DFT results

We ran GGA-PBEsol on MnZnTe2 (R3m) (remark: not the ground state) and found that its density ρ is 5.382 g/cm³, its average distance from each atom to its closest neighbor is 2.645 angstrom, its unit-cell edge length a is 4.339 angstrom, its lattice parameter c is 21.31 angstrom and its closest interatomic contact involving zinc is 2.629 angstrom.